The (100) surface of Sr2ScGaTe5 in Cmc21 (ending in Sr2ScGaTe5 over Sr2ScGaTe5) was studied in r2SCAN+rVV10, where its outer atoms move out from slab middle (Sr) equals -0.21 Å, its outer atoms move out from slab middle (Sc) equals -0.61 Å and its outer atoms move out from slab middle (Ga) equals -0.42 Å.
tetragonal Co₃Fe(001) surface in #123 (top layer Co, then Co and Fe) was studied in r2SCAN, where its work function equals 4.42 eV.
A nitrogen-on-selenium substitution in triclinic AlBa₂Se₅Y in #2 (2i site, fractional coordinates 0.21, 0.41, 0.93, growth regime where this defect forms most readily) was studied in r2SCAN+rVV10 with HSE06 band edges (remark: further charges may be stable), where its formation energy with Fermi level in mid gap equals 2.92 eV.
tetragonal Ga₂MgSc₂(110) surface in #127 (top layer half a layer of Mg, then Sc) was studied in r2SCAN, where its surface energy equals 1.48 J/m².